ZrNI, ultrathin sheet | HSE06 | calculated Eg^dir: 2.895 eV
C14H16Cl2N2O6 (space group P-1) | DD-RSH-CAM | calculated Eg^dir: 4.327 eV
tetragonal SrSb₄O₆Br₂ (space group I4/mmm, tetragonal), biaxially strained by +1.5% in the (001) plane, cell otherwise fixed | HSE06+D3 | calculated Eg^dir: 1.418 eV | strain energy: 5.078 meV per atom | mean in-plane stress (negative in compression): 3.127 GPa
K2NbVS4 (space group P-6m2) | r2SCAN0 | calculated Eg^dir: 1.315 eV
Sr4Ti3O10 (space group I4/mmm) | HSE06 | calculated Eg^dir: 3.668 eV
Li3SeH (space group Pm-3m), +1% biaxial strain in the (111) plane | DD-RSH-CAM | calculated Eg^dir: 5.500 eV
monoclinic C₁₄H₂₄Ge₂ (space group C2/m, monoclinic) | sX-LDA | calculated Eg^dir: 5.257 eV
cubic KNbO₃ | HISS | calculated Eg^dir: 4.308 eV | median optical transition energy: 7.564 eV
orthorhombic SnSi₃O₈ (space group Cmmm, orthorhombic) | PBEsol | calculated Eg^dir: 3.325 eV
orthorhombic AlBN₂ (space group Pmm2, orthorhombic), external pressure of 4 GPa | revTPSS | calculated Eg^dir: 3.039 eV
Cs2BaPb2Te4 (space group C2/m), +3.6% shear strain between [001] and [010] | r²SCAN | calculated Eg^dir: 1.147 eV
triclinic C₁₈H₁₀F₆ (space group P1̄, triclinic) | r²SCAN | calculated Eg^dir: 1.661 eV